We ran TASK on an O vacancy with 2 N in place of 2 O beside it near the interface of amorphous HfO2 on monolayer WS2 (1.1 Å into the amorphous HfO2 from interface 1) (remark: one site in one model; shallow levels aren't counted; involves a charge at which two N have bonded as N2 or its anion; the defect moves or rebonds away from this site; includes a wider rearrangement of the stack) and found that its stable charge with the Fermi level at the VBM of monolayer WS2 is 6 e and its stable charge with the Fermi level at the CBM of monolayer WS2 is 0.00 e.